[DFT-PBEsol] V₃Mo₅ (space group P4/mmm, No. 123): elastic stiffness coefficient c33 = 456.6 GPa, elastic stiffness coefficient c44 = 78.69 GPa, ν_H = 0.320
[DFT-PBEsol] Nb4V2Mo3 (space group P-3m1): elastic stiffness coefficient c33 = 295.1 GPa, elastic stiffness coefficient c44 = 72.59 GPa, ν_H = 0.392, polycrystalline P-wave velocity = 5.623 km s⁻¹, polycrystalline transverse sound velocity = 2.366 km s⁻¹, Debye temperature derived from elastic moduli = 318.1 K
[rVV10] In₆TeS₂Se₃ (space group P3m1, No. 156): elastic stiffness coefficient c33 = 38.05 GPa, elastic stiffness coefficient c44 = 10.73 GPa, ν_H = 0.285
[DFT-PBEsol] Sc₂Ni₆Si (space group P3̄m1, No. 164): elastic stiffness coefficient c33 = 254.7 GPa, elastic stiffness coefficient c44 = 26.51 GPa, ν_H = 0.386, polycrystalline P-wave velocity = 5.761 km s⁻¹, polycrystalline transverse sound velocity = 2.482 km s⁻¹, Debye temperature derived from elastic moduli = 358.3 K
[DFT-PBEsol] MgSc2Ge2 (space group P4/mbm): elastic stiffness coefficient c33 = 140.5 GPa, elastic stiffness coefficient c44 = 82.07 GPa, ν_H = 0.194, polycrystalline P-wave velocity = 6.164 km s⁻¹, polycrystalline transverse sound velocity = 3.797 km s⁻¹, Debye temperature derived from elastic moduli = 468.6 K
[rVV10] CaGe2P2 (space group R-3m): elastic stiffness coefficient c33 = 59.53 GPa, elastic stiffness coefficient c44 = 40.65 GPa, ν_H = 0.204
[rVV10] Cu₂Bi₂O₂SSe (space group P4mm, No. 99): elastic stiffness coefficient c33 = 92.94 GPa, elastic stiffness coefficient c44 = 23.68 GPa, ν_H = 0.331
[DFT-PBEsol] Sr6Rh2Ag (space group P-31m): elastic stiffness coefficient c33 = 31.16 GPa, elastic stiffness coefficient c44 = 10.73 GPa, ν_H = 0.316, polycrystalline P-wave velocity = 2.929 km s⁻¹, polycrystalline transverse sound velocity = 1.518 km s⁻¹, Debye temperature derived from elastic moduli = 151.7 K
[DFT-PBEsol] La₂PdGa (space group P4/mmm, No. 123): elastic stiffness coefficient c33 = 77.89 GPa, elastic stiffness coefficient c44 = 18.66 GPa, ν_H = 0.373, polycrystalline P-wave velocity = 3.469 km s⁻¹, polycrystalline transverse sound velocity = 1.561 km s⁻¹, Debye temperature derived from elastic moduli = 180.1 K
[hybrid DFT (HSE06)] Sr₂RuRhSi₂ (space group P4̄m2, No. 115) (remark: doubtful: it relaxed to a cell whose proportions differ from the given one's by over 8%): elastic stiffness coefficient c33 = 22.02 GPa, elastic stiffness coefficient c44 = 19.43 GPa, ν_H = 0.161
[DFT-PBEsol] Ti₃Ni₅ (space group P4/mmm, No. 123): elastic stiffness coefficient c33 = 316.7 GPa, elastic stiffness coefficient c44 = 70.94 GPa, ν_H = 0.367
[DFT (r2SCAN)] SrFe₂O₆ (space group P3̄1m, No. 162) (remark: not the ground state): elastic stiffness coefficient c33 = 140.1 GPa, elastic stiffness coefficient c44 = 45.14 GPa, maximum zone-centre vibrational frequency of the computational cell = 691.5 1/cm, highest spin magnetic moment among all atomic sites = 2.470 μB, ν_H = 0.311, polycrystalline P-wave velocity = 6.435 km s⁻¹
[rVV10] In₃SeF₇ (space group P3m1, No. 156): elastic stiffness coefficient c33 = 14.55 GPa, elastic stiffness coefficient c44 = 1.44 GPa, ν_H = 0.307
[DFT-PBEsol] Ta₄Nb₃ (space group R3̄m, No. 166): elastic stiffness coefficient c33 = 262.2 GPa, elastic stiffness coefficient c44 = 60.10 GPa, ν_H = 0.370, polycrystalline P-wave velocity = 4.481 km s⁻¹, polycrystalline transverse sound velocity = 2.033 km s⁻¹, Debye temperature derived from elastic moduli = 262.3 K
[DFT-PBEsol] Hf₂Al (space group P6₃/mmc, No. 194): elastic stiffness coefficient c33 = 225.8 GPa, elastic stiffness coefficient c44 = 65.89 GPa, maximum zone-centre vibrational frequency of the computational cell = 306.0 1/cm, ν_H = 0.273, polycrystalline P-wave velocity = 4.303 km s⁻¹, polycrystalline transverse sound velocity = 2.406 km s⁻¹
[DFT-PBEsol] Sr₂RhPtN (space group P4/mmm, No. 123): elastic stiffness coefficient c33 = 354.6 GPa, elastic stiffness coefficient c44 = 24.05 GPa, ν_H = 0.298